Q: What does rev-vdW-DF2 give for CH2CCHCCH* → CH2CCH* + CHC* on Mo(111) (remark: this method missed its lab check)?
A: The transition-state energy relative to the adsorbed reactant is 0.63 eV and the E_TS − E(gas-phase reactant) is -4.68 eV.

Q: What does rev-vdW-DF2 give for the reaction CH3CHCH2* → CH2CHCH2* + H* on Ir(111) (remark: this method missed its lab check)?
A: The transition-state energy relative to the adsorbed reactant is 0.54 eV and the E_TS − E(gas-phase reactant) is -0.82 eV.

Task: estimate the optB88-vdW//rev-vdW-DF2 result for the bond scission of adsorbed CH3CHC(O)CHCCHCHCH that gives CH3CHC(O)CHCCHCHC* and H* on ruthenium (0001) (remark: the same calculation in rev-vdW-DF2 missed its lab check).
Answer: transition-state energy relative to the adsorbed reactant 0.31 eV